We ran PET-OMat-S (machine-learned potential) on Pb4S4SeSn4Te3 [No. 8] and found that its bulk modulus K is 29 GPa.